Simulation summary

When Br-doped ZnTe (F-43m, 2.8×10²⁰ cm⁻³, 1.56% of Te sites substituted) (periodic impurity array (q = 0), undoped r2SCAN+rVV10 latt. params., w/o SOC) is calculated with LAK on r2SCAN geometries (remark: not checked against measurements; the Fermi level is uncertain; the sampled k-points may miss some valleys), the E$_{F}$ − E$_{CBM}$ is 0.530 eV.